Calculated properties

According to dielectric-dependent r²SCAN hybrid on r²SCAN geometries, Si_P substitutional defect at a 30° Shockley partial with P core in InP [F-43m] (Burgers vector 1/6⟨112⟩, line along ⟨110⟩, glide plane (111), core structure: glide set, with its core atoms paired along the line, one defect per 16.7 Å of line) (remark: the same calculation in r2SCAN missed its lab check in Si; includes the potential of a charged line, which depends on the cell) has a binding energy to the dislocation (positive if they attract, charge -1) of 0.74 eV.
At the r²SCAN on HSE06 geometries level, a pair made of the H interstitial and a substitutional Ga impurity at the Ti site (H_i–Ga_Ti) in rutile TiO2 [P42/mnm] (charge -1, spin 1/2, about C1 symmetry, nucleus: Ti with 6 O at 1.95 to 2.04 Å, with the most spin) (remark: hardly checked against measurements for such a metal; much of the isotropic part may be the PAW potential's error; the orbital term is left out, and may be large; in a test radical the isotropic part was over 25% off the all-electron value) shows an isotropic ⁴⁷Ti hyperfine coupling a of 8.45 MHz.
At the HSE06 hybrid DFT level, Be on Si's site next to Be on Si's site in 4H-SiC [P63mc] (in its lowest form at each charge) (remark: not checked against measurements) shows a transition level above valence band (0/-1) of 0.31 eV, a pressure coefficient of the transition level's height above the valence band (0/-1) of 2 meV/GPa and a pressure coefficient of the transition level's depth below the conduction band (0/-1) of 1 meV/GPa.
According to rev-vdW-DF2 with HSE06 band edges, the Cr interstitial (Cr_i) in YAG (Y3Al5O12) (chemical potentials referenced to the elemental phases) (remark: a lower state may be missing; an unsure finite-size correction; not checked against measurements) has a formation energy with Fermi level in mid gap of 3.78 eV and a most stable charge with Fermi level in mid gap of 3 e.